Calculated properties

amorphous SiO2 surface with an OH density of 4.1 nm⁻², reaction O-H* + HfCp2Me2 → O-Hf(C5H5)2Me* + CH4 (HfCp2Me2 = bis(cyclopentadienyl)dimethylhafnium) at a full inhibitor layer of bis(dimethylamino)dimethylsilane (bound by SiMe2(NMe2)2 + H* → SiC4H12N* + C2H7N; 2.1 per nm²), lateral cell area 1.45 nm², under 10 Pa of gas | transition-state theory on HSE06-D3(BJ)//r2SCAN+rVV10 (remark: not checked against measurements; one patch of a glass that a learned potential made; the slab has a lower form; with estimated vibrations) | Arrhenius activation energy at 250 °C, relative to the adsorbed state 1.65 eV | log10 of the surface reaction rate constant relative to the adsorbed state, k in s⁻¹, T = 250 °C -4.5 | log10(k_rev/s⁻¹) at 250 °C -6.1 | lg of the reactive collision probability at the surface at 250 °C -14.5
bare Ru(0001), reaction Ru(EtCp)(dmpd) → C14H19Ru* + H* (by C-H scission; Ru(EtCp)(dmpd) = (2,4-dimethylpentadienyl)(ethylcyclopentadienyl)ruthenium) at a full inhibitor layer of trimethoxy(propyl)silane (bound by Si(nPr)(OMe)3 → SiC6H15O3* + ½ H2; 1.9 per nm²), 1.57 nm² cell, gas at 10 Pa | transition-state theory on r2SCAN+rVV10 (remark: not checked against measurements; an unconfirmed saddle; with estimated vibrations) | Arrhenius activation energy at 250 °C, relative to the adsorbed state 1.68 eV | log₁₀ of the Arrhenius prefactor for the surface reaction starting from the adsorbed state, in s⁻¹, at 250 °C 14.0 | log10 of the surface reaction rate constant relative to the adsorbed state, k in s⁻¹, T = 250 °C -2.2 | lg of the reactive collision probability at the surface at 250 °C -14.8
clean tungsten (110) surface, reaction MoF6 → MoF5* + F* at a full inhibitor layer of aniline (bound by aniline → C6H6N* + ½ H2; 2.0 per nm²), lateral cell area 1.48 nm², under 10 Pa of gas | transition-state theory on r2SCAN+rVV10 (remark: not checked against measurements; an unconfirmed saddle; with estimated vibrations) | Arrhenius activation energy at 400 °C, relative to the adsorbed state 0.32 eV | log₁₀ of the Arrhenius prefactor for the surface reaction starting from the adsorbed state, in s⁻¹, at 400 °C 13.2 | log10 of the surface reaction rate constant relative to the adsorbed state, k in s⁻¹, T = 400 °C 10.8 | lg of the reactive collision probability at the surface at 400 °C 0.0
amorphous TiO2 with 4.1 OH per nm², reaction C3H9OSi* + H2O → C3H10OSi + OH* at a full inhibitor layer of (dimethylamino)trimethylsilane (bound by SiMe3(NMe2) + H* → SiC3H9* + C2H7N; 3.4 per nm²), 1.46 nm² cell, gas at 10 Pa | transition-state theory on HSE06-D3(BJ)//r2SCAN+rVV10 (remark: r2SCAN+rVV10 missed its lab check on layers' densities and losses; one patch of a glass that a learned potential made) | Arrhenius activation energy at 250 °C, relative to the adsorbed state 0.75 eV | log10 of the surface reaction rate constant relative to the adsorbed state, k in s⁻¹, T = 250 °C 4.2 | log10(k_rev/s⁻¹) at 250 °C 12.6 | lg of the reactive collision probability at the surface at 250 °C -8.3
amorphous Si3N4 with 4.3 NH2 and 4.3 NH per nm², reaction N-H* + HfCl4 → N-HfCl3* + HCl at a full inhibitor layer of 2,2,6,6-tetramethyl-3,5-heptanedione (enol) (bound by Hthd + NH2* → C11H19O2* + NH3; 1.7 per nm²), 1.16 nm² cell, gas at 10 Pa | transition-state theory on HSE06-D3(BJ)//r2SCAN+rVV10 (remark: not checked against measurements; a higher saddle may lie on the way; its edge-sharing tetrahedra may be unusually reactive; one patch of a glass that a learned potential made; the slab has a lower form; with estimated vibrations) | Arrhenius activation energy at 250 °C, relative to the adsorbed state 2.47 eV | log10 of the surface reaction rate constant relative to the adsorbed state, k in s⁻¹, T = 250 °C -13.0 | lg of the reactive collision probability at the surface at 250 °C -25.8
amorphous HfO2 surface with an OH density of 6.7 nm⁻², reaction [C2H3O2]* + HfCp2Me2 → Me* + [C2H3O2]Hf(C5H5)2Me* (HfCp2Me2 = bis(cyclopentadienyl)dimethylhafnium) at a full inhibitor layer of acetic acid (bound by AcOH + OH* → C2H3O2* + H2O; 6.7 per nm²), lateral cell area 1.19 nm², under 10 Pa of gas | transition-state theory on r2SCAN+rVV10 (remark: not checked against measurements; from a constrained structure, not a true saddle; one patch of a glass that a learned potential made; with estimated vibrations) | Arrhenius activation energy at 250 °C, relative to the adsorbed state 1.87 eV | log₁₀ of the Arrhenius prefactor for the surface reaction starting from the adsorbed state, in s⁻¹, at 250 °C 11.3 | log10 of the surface reaction rate constant relative to the adsorbed state, k in s⁻¹, T = 250 °C -6.7 | log10(k_rev/s⁻¹) at 250 °C 11.6 | log10 of the gross forward rate per site in s⁻¹ at 250 °C, not corrected for the reverse reaction -13.7
amorphous Al2O3 surface with an OH density of 7.2 nm⁻², reaction O-H* + HfCl4 → O-HfCl3* + HCl at a full inhibitor layer of (dimethylamino)trimethylsilane (bound by SiMe3(NMe2) + H* → SiC3H9* + C2H7N; 2.7 per nm²), less one molecule per cell,, lateral cell area 1.11 nm², under 10 Pa of gas | transition-state theory on rev-vdW-DF2//r2SCAN+rVV10 (remark: not checked against measurements; one patch of a glass that a learned potential made; the slab has a lower form; with estimated vibrations) | Arrhenius activation energy at 250 °C, relative to the adsorbed state 0.90 eV | log10 of the surface reaction rate constant relative to the adsorbed state, k in s⁻¹, T = 250 °C 4.4 | log10(k_rev/s⁻¹) at 250 °C 12.2 | lg of the reactive collision probability at the surface at 250 °C 0.0
bare TiN(100) surface, reaction [C2H3O2]* + WF6 → F* + [C2H3O2]WF5* at a full inhibitor layer of acetic acid (bound by AcOH → C2H3O2* + ½ H2; 5.6 per nm²), less one molecule per cell,, lateral cell area 1.78 nm², under 10 Pa of gas | transition-state theory on r2SCAN+rVV10 (remark: not checked against measurements; from a constrained structure, not a true saddle; with estimated vibrations) | Arrhenius activation energy at 400 °C, relative to the adsorbed state 1.97 eV | log₁₀ of the Arrhenius prefactor for the surface reaction starting from the adsorbed state, in s⁻¹, at 400 °C 13.3 | log10 of the surface reaction rate constant relative to the adsorbed state, k in s⁻¹, T = 400 °C -1.5 | log10 of the gross forward rate per site in s⁻¹ at 400 °C, not corrected for the reverse reaction -1.5